* cuprite (Cu₂O), +3% isotropic strain within the (001) plane: rigid-ion Morse (force field) lowest optical phonon at the zone centre (negative if imaginary) -66.44 cm⁻¹
* Na₄H₃F (P4/mmm), shear strain of +1.5% between the [110] and [001] directions: PBEsol energy relative to the unstrained cell 0.143 meV/atom, shear stress 0.349 GPa